trivanadium tetrasulfide (#12), (001) surface by DFT-r2SCAN (remark: on the first side of (001), next to V) => barrier to splitting gaseous N2 in r2SCAN 0.91 eV, energy of N2's fragments side by side in r2SCAN -1.56 eV
NiScSi (#62), (101) surface by DFT-r2SCAN (remark: on (101), next to Ni, Sc and Si) => barrier to splitting gaseous N2 in r2SCAN 0.41 eV, barrier to splitting adsorbed N2 in r2SCAN 1.19 eV, transition-state energy for splitting N2 in r2SCAN 0.41 eV, energy of N2's fragments side by side in r2SCAN -0.79 eV
CrB-type calcium monosilicide, (010) surface by DFT-r2SCAN (remark: on (010), next to Ca and Si) => barrier to splitting gaseous N2 in r2SCAN 1.02 eV, energy of N2's fragments side by side in r2SCAN -1.91 eV
SnIn<sub>2</sub>Ni<sub>6</sub>Nd<sub>7</sub> (#38), (001) surface by DFT-r2SCAN (remark: on the second side of (001), with the saddle 0.33 eV below the gas) => barrier to splitting gaseous N2 in r2SCAN 0.00 eV